HSE predicts that Ti2Te (space group P6_3/mmc, No. 194) (lattice fixed to that of Pt2Te) has a net magnetic moment of 0.72 μB/atom. HSE predicts that NiPt2Co (space group P4/mmm, No. 123) (remark: doubtful: the run may have ended in a false, metastable or unconverged electronic or spin state) has a net magnetic moment of 1.09 μB/atom. rMS-RPBEl predicts that Cu2MnSbS4 (space group I-42m) has a net magnetic moment of 0.52 μB/atom. GGA-PBEsol gives Ni2Co (space group I4/mmm, No. 139) (ε_biax = +0.5% in the (001) plane) a net magnetic moment of 0.99 μB/atom.